Calculated properties

At the r²SCAN+U level, BaMn₂Si₂O₇ (C2/c) shows a maximum local magnetic moment of 4.15 μB, a magnetisation μ0M of 0.00 T and an energy change from FM to the most stable non-FM ordering of -18 meV per magnetic atom. At the r²SCAN+rVV10 level, La3SiCl3 (I4132) shows a formation enthalpy of -1.99 eV atom⁻¹. According to r²SCAN, Cu₂GaAlSe₄ (I4̄) has a density of 5.17 g/cm3, an energy above the convex hull of competing phases of 1 meV atom⁻¹ and an atomisation energy per atom of 3.71 eV atom⁻¹. According to r²SCAN+rVV10, Ho4O4S3 (Amm2) has a formation enthalpy of -3.26 eV atom⁻¹. At the r²SCAN level, LaTi₂Ir₂ (I4/mmm) shows an elastic shear modulus of 32 GPa and a Young's modulus of 89 GPa. At the r²SCAN level, alpha-AgSbS2 (C2/c) shows an elastic shear modulus of 11 GPa and a Young's modulus of 29 GPa. According to r²SCAN+rVV10, CeHf₂N₄ (Cmcm) has a bulk modulus B of 222 GPa. According to r²SCAN, Zn₃Al₂S₆ (R3) has a density of 3.22 g/cm3, an energy above the convex hull of competing phases of 25 meV atom⁻¹ and an atomisation energy per atom of 3.76 eV atom⁻¹.